Calculated properties

InAlP₂ (P4̄m2) was studied in PBEsol+D3(BJ), where its volume per atom equals 22.2 Å³/atom.